DFT results

B3PW91 gives rhombohedral CdGaSbTe (R3m, No. 160) (+2.25% (0001) biaxial strain, out-of-plane dimension fixed) a calculated energy gap of 0.54 eV.
LC-ωPBE predicts that tetragonal Al2AsBi (I-42d, No. 122) has a calculated energy gap of 5.50 eV.
DFT-HSE06 gives rhombohedral In4GaP4Sb (R3m, No. 160) a calculated energy gap of 0.00 eV.
DFT-HSE06 gives trigonal In2Au2Ag (P-3m1, No. 164) a calculated energy gap of 0.00 eV.
PBEsol+D3(BJ) gives w-boron nitride (P6_3mc, No. 186) (+2.25% shear, axes [11-20] and [1-100]) a calculated energy gap of 4.83 eV. As measured, unstrained BN (hexagonal, P63/mmc) has a band gap of 6.4 eV (approximate).
r2SCAN+D3(BJ) gives orthorhombic MgLa2 (Cmcm, No. 63) (biaxially strained by +0.5% in the (001) plane) a calculated energy gap of 0.00 eV.
GW (G₀W₀@HSE06) predicts that SrAs2SeS3 (P1) has a calculated energy gap of 2.65 eV.
rVV10 predicts that AlSiTe (C2/m) has a calculated energy gap of 0.87 eV.
rVV10+U predicts that tetragonal Au2AlBSe4 (I-4, No. 82) has a calculated energy gap of 0.00 eV.
DFT-HSE06 gives Cs2RbTlCl4 (I4/mmm) (+2% uniaxial strain along [001], other dimensions held) a calculated energy gap of 4.99 eV.
DFT (LDA) predicts that tetragonal CaSnP2 (I-42d, No. 122) has a calculated energy gap of 1.19 eV.
DFT-HSE06 predicts that LiRh2Ga (Fm-3m) (on the lattice of LiRh2Al) has a calculated energy gap of 0.00 eV.
AM05 gives Zr4BiAs3Se4 (Cm) a calculated energy gap of 0.00 eV.
DFT (LDA) predicts that monoclinic SnGeSi4 (Cm, No. 8) has a calculated energy gap of 0.25 eV.
DFT-HSE06 gives monoclinic InAl2GaAs2Sb2 (Pm, No. 6) (biaxially strained by +0.75% in the (010) plane) a calculated energy gap of 0.68 eV.
DFT-HSE06 predicts that Mg6AgGa2 (P-62m) has a calculated energy gap of 0.00 eV.
DFT-PBEsol predicts that tetragonal MgSn8 (I4/mmm, No. 139) (constrained to the MgIn8 lattice) has a calculated energy gap of 0.00 eV.
DFT-r2SCAN predicts that orthorhombic lanthanum tantalate (-3.6% (010) biaxial strain, out-of-plane dimension fixed) has a calculated energy gap of 3.92 eV.
HISS gives monoclinic Zr4V3CrGe4 (C2/m, No. 12) (under an applied pressure of 5 GPa) a calculated energy gap of 0.00 eV.
DFT-PBEsol predicts that orthorhombic yttrium monocarbide (Cmcm, No. 63) (constrained to the YB lattice) has a calculated energy gap of 0.00 eV.
DFT (LDA) gives rhombohedral In2Al2PSb3 (R3m, No. 160) (biaxially strained by -2% in the (0001) plane) a calculated energy gap of 0.00 eV.
DFT-HSE06 predicts that rhombohedral potassium hexafluoroosmate(V) (R-3, No. 148) has a calculated energy gap of 3.63 eV.
DFT-HSE06 predicts that orthorhombic MgCdZnSe3 (Imm2, No. 44) has a calculated energy gap of 2.33 eV.
DFT-r2SCAN gives Mn2WCo3Pt3Ni3 (P-1) a calculated energy gap of 0.00 eV.